Computed values

Q: What does rev-vdW-DF2//r2SCAN+rVV10 give for Mo(CO)6 adsorbed on a full inhibitor layer of acetylacetone (enol) (bound by Hacac + NH2* → C5H7O2* + NH3; 3.4 per nm²) on amorphous Si3N4 with 4.3×10¹⁴ cm⁻² NH2 and 4.3×10¹⁴ cm⁻² NH (supercell area of 1.16 nm²) (remark: not checked against measurements; one patch of a glass that a learned potential made; the slab has a lower form)?
A: The molecular E_ads, negative for exothermic adsorption is -0.42 eV.

Q: What does DFT-HSE06 give for wurtzite AlN with Zn on 6.25% of the cation sites and W on 2.08% of the cation sites (stress-free, one quasi-random Al44Zn3WN48 cell) (remark: the same calculation in r2SCAN+rVV10 missed its lab check)?
A: The electromechanical coupling coefficient k_t² is 7.0 %.

Task: estimate the r2SCAN+rVV10 result for an inhibitor layer of hexamethyldisilazane (bound by SiMe3(NHSiMe3) + H* → SiC3H9* + SiC3H11N) on methylated a-SiO2 representing SiOCH, with surface densities of 2.8 nm⁻² for Si-CH3 and 1.4 nm⁻² for OH (supercell area of 1.45 nm²) (remark: this method missed its lab check on layers' densities and losses; another form might fill its gaps; one patch of a glass that a learned potential made; the slab may have a lower form).
Answer: reaction energy per added molecule from 0 to 0.7 per nm² -0.82 eV and reaction energy per added molecule from 0.7 to 1.4 per nm² 0.40 eV

Task: estimate the HSE06 on r2SCAN+rVV10 geometries result for the 180° domain wall on the (10-10) plane in wurtzite Zn0.917Ca0.083O (zigzag inversion domain boundary (IDB*), single random configuration of 216 sites) (remark: not checked against measurements).
Answer: domain wall energy per unit area 115 mJ/m² and mean areal energy barrier for flat-wall motion over one step 225 mJ/m²

Q: What does r2SCAN+rVV10 give for the reaction SiHCl3(g) → SiHCl2* + Cl* (dissociative adsorption; SiHCl2 goes to the Ge atom and Cl to the Si atom) at the two atoms of one dimer (bare Si and bare Ge) on H-terminated Si0.5Ge0.5(001)-(2×1) apart from the reaction site, pseudomorphically strained to Si (−2.0%) (surface supercell of 2.36 nm²) (remark: one random arrangement of the alloy)?
A: The d(Si–Ge) at the TS (bond formed) is 2.97 Å, the d(Cl–Si) at the TS (bond formed) is 2.37 Å, the transition-state interatomic distance of the Si–Cl bond broken in the reaction is 2.19 Å and the lower bound on ν‡ (imaginary mode, absolute value) is 86 1/cm.

Task: estimate the RPBE + transition-state theory with r2SCAN vibrations result for intermetallic Al3V [#139] (D0_22 structure, 0.2 at.% excess Al) (remark: the same calculation in r2SCAN missed its lab check on diffusion in compounds; uses lower magnetic states in which it wasn't relaxed; a lower path may exist).
Answer: Ea of the formula-unit net-transport diffusivity (not tracer) at 300 °C, ⊥ c 3.47 eV, log10 of the mass-transport (not tracer) diffusion coefficient of whole formula units in cm²/s at 100 °C in the basal plane -47.8, log10 of the mass-transport (not tracer) diffusion coefficient of whole formula units in cm²/s at 300 °C in the basal plane -31.5 and log10 of the mass-transport (not tracer) diffusion coefficient of whole formula units in cm²/s at 400 °C in the basal plane -27.0

Task: estimate the r2SCAN+rVV10 result for the reaction O(g) → O(surface) on 4H-SiC(0001), with one H on each top Si atom, after adsorbing 12.2 O per nm² (cell area 0.98 nm²) (remark: this method missed its lab check on metals; a rebuilt layer, which a real surface needn't reach; on the hexagonally stacked one of this polytype's two terraces).
Answer: average ΔE of reaction over the coverage range from zero to the present coverage -7.34 eV

Task: estimate the CCSD(T)//PBE0-D3(BJ) result for the gas-phase reaction TaF4(OEt) → TaF4 + OEt (remark: not checked against measurements).
Answer: bond strength as the dissociation enthalpy at T = 298 K 458.4 kJ/mol